Calculated properties

Crystal; Symmetry; Case; Functional; Remark; Result
CrTiH(010) surface; #38; 4.8 Å film; PW91; doubtful; electronic DOS in a window of about ±0.2 eV centered on the Fermi energy 0.922 states/eV per atom
TiZrN(100) surface; #31; 6.4 Å film; PBEsol; -; electronic DOS in a window of about ±0.2 eV centered on the Fermi energy 0.957 states/eV per atom
4H-Cu(10-10) surface; -; 8.9 Å film; rSCAN; doubtful: the k-mesh, or the interpolation on it, may be too coarse; electronic DOS in a window of about ±0.2 eV centered on the Fermi energy 0.333 states/eV per atom
delta-SnAu(10-10) surface; #194; 7.5 Å film; PBE+D3(BJ); -; electronic DOS in a window of about ±0.2 eV centered on the Fermi energy 0.583 states/eV per atom
Mo3W2Nb(100) surface; #12; 4.7 Å film; PBEsol; -; electronic DOS in a window of about ±0.2 eV centered on the Fermi energy 1.362 states/eV per atom
PdCo(110) surface; #47; 4.2 Å film; optB88-vdW; -; "electronic DOS in a window of about ±0.2 eV centered on the Fermi energy 0.956 states/eV per atom; degree of spin polarisation around EF -60.00 %; maximum local spin moment 1.883 μB"
bcc In(110) surface; -; 5.4 Å film; optB88-vdW; doubtful; electronic DOS in a window of about ±0.2 eV centered on the Fermi energy 0.734 states/eV per atom
NbW2S4Se2; Cm; -; r2SCAN+rVV10; -; electronic DOS in a window of about ±0.2 eV centered on the Fermi energy 0.323 states/eV per atom
TaC; -; (110) thin film, about 10 Å thick, with Zr for the outermost Ta; PBE; -; electronic DOS in a window of about ±0.2 eV centered on the Fermi energy 0.342 states/eV per atom
GeSb(001) surface; #225; 11.4 Å film; optB88-vdW; -; electronic DOS in a window of about ±0.2 eV centered on the Fermi energy 0.459 states/eV per atom
Pd2SrAs2(100) surface; #129; 8.8 Å film; PBEsol; -; electronic DOS in a window of about ±0.2 eV centered on the Fermi energy 0.507 states/eV per atom
SnZrS2Se2; #10; -; PBE+rVV10L; doubtful; electronic DOS in a window of about ±0.2 eV centered on the Fermi energy 0.157 states/eV per atom
Co3Cu; I4/mmm; -; PBEsol; -; "electronic DOS in a window of about ±0.2 eV centered on the Fermi energy 1.292 states/eV per atom; average vF 2.406 10⁵ m/s; degree of spin polarisation around EF -75.61 %; maximum local spin moment 1.651 μB"
rhombohedral Bi; R-3m; (11-20) surface, 13.6 Å film; PBE+D3(BJ); -; electronic DOS in a window of about ±0.2 eV centered on the Fermi energy 0.288 states/eV per atom
PtTiSi2(010) surface; #31; 16.4 Å film; PBE+rVV10L; -; electronic DOS in a window of about ±0.2 eV centered on the Fermi energy 0.504 states/eV per atom
rock-salt InN; Fm-3m; (110) surface, 11.5 Å film; revPBE; -; electronic DOS in a window of about ±0.2 eV centered on the Fermi energy 0.163 states/eV per atom
Ag3Sb; Pmmn; (100) surface, 9.8 Å film; PBEsol; -; electronic DOS in a window of about ±0.2 eV centered on the Fermi energy 0.219 states/eV per atom
damiaoite (In2Pt); -; (111) facet, 18.7 Å film; revPBE; -; electronic DOS in a window of about ±0.2 eV centered on the Fermi energy 0.452 states/eV per atom
rock-salt LaSe; #225; -; BLYP; -; "electronic DOS in a window of about ±0.2 eV centered on the Fermi energy 0.654 states/eV per atom; average vF 6.364 10⁵ m/s"
ReMoS4; #8; -; optB88-vdW; -; electronic DOS in a window of about ±0.2 eV centered on the Fermi energy 0.502 states/eV per atom
MoTaN(100) surface; #129; 7.7 Å film; PBE; -; electronic DOS in a window of about ±0.2 eV centered on the Fermi energy 0.689 states/eV per atom
VNiSi; F-43m; (110) surface, 7.8 Å film; PBE; doubtful; electronic DOS in a window of about ±0.2 eV centered on the Fermi energy 0.614 states/eV per atom
TaZrC2; #123; -; PBE; -; "electronic DOS in a window of about ±0.2 eV centered on the Fermi energy 0.287 states/eV per atom; average vF 7.406 10⁵ m/s"
AuCu3Sn4; C2/m; -; LDA; -; electronic DOS in a window of about ±0.2 eV centered on the Fermi energy 0.336 states/eV per atom